First-principles data

L12 PdCu3 (Pm-3m); DFT-HSE06 (remark: doubtful: it includes the strain energy of another functional's geometry); energy relative to the I4/mmm structure: -9.01 meV/atom
RbCuS (I4/mmm), started as I-4m2; MS-PBEl; energy relative to the I4/mmm structure: 0.00 meV/atom
In (indium) (P6_3/mmc), started as P63/mmc; DFT-PBEsol; energy relative to the I4/mmm structure: 3.56 meV/atom
Pd2Au (Immm); DFT-HSE06 (remark: doubtful: it includes the strain energy of another functional's geometry); energy relative to the I4/mmm structure: -2.30 meV/atom